Simulation summary

Within ωB97X-D3(BJ), gaseous LuF3⁻ (doublet, anion of: lutetium trifluoride) is found to have a Lu-F distance (center to ligand) of 2.009 Å and a F-Lu-F angle of 109 degrees.